half-Heusler DyPtSb, missing Sb atom, in the growth that favours it most
functional: r2SCAN with HSE06 band edges
remark: further charges may be stable
formation energy at the VBM for charge state +2: 3.57 eV
formation energy at the VBM for charge state +1: 2.88 eV
formation energy at the VBM for charge state 0: 3.03 eV
formation energy at the VBM for charge state -3: 5.59 eV

YNiAl4 [Cmcm], (010) slab, terminated by half a layer of Al over Al
functional: DFT-r2SCAN
surface energy γ: 1.42 J m-2

Ti8ON4 [P-4m2], (101) slab, terminated by Ti2ON over Ti2N2 and, on the other side, terminated by 2 Ti over Ti2N
functional: DFT-r2SCAN
mean surface excess energy per unit area: 2.29 J m-2
tensile surface stress averaged over both faces and all in-plane directions: 1.6 N/m

ZnBe3Te4 [P-43m], Zn-on-Te antisite defect
functional: DFT-HSE06
transition level ε(2+/1+) measured from the VBM: 0.61 eV
transition level ε(2+/1+) measured down from the CBM: 2.10 eV
transition level ε(1+/0) measured from the VBM: 1.26 eV
donor ionization energy (1+/0): 1.46 eV
acceptor ionization energy (0/1-): 1.56 eV
transition level ε(0/1-) measured down from the CBM: 1.15 eV

LaAgAl [Pnma]
functional: DFT-r2SCAN
minimum Ag–Al interatomic distance: 2.69 angstrom
minimum La–Ag interatomic distance: 3.18 angstrom

Ba2BiIrO6 [P-1], (110) slab, terminated by O over 2 Ba, from the bulk band edges
functional: DFT-r2SCAN
ionization energy: 2.27 eV

TiNbSbO6 [P-1], (010) surface, ending in O over O and O, from the bulk band edges
functional: DFT-r2SCAN
conduction band minimum below the vacuum level: 4.74 eV

potassium lanthanum sulfide [R-3m], K-on-La antisite defect
functional: r2SCAN+rVV10 with HSE06 band edges
number of unpaired spins in charge state 0: 0.00
number of unpaired spins in charge state -1: 1
number of unpaired spins in charge state -2: 0.00